1. HfSiO4 (I41/amd), P on O's site: DFT (r2SCAN) Bader charge of the P atom (defect charge +7) 3.90 e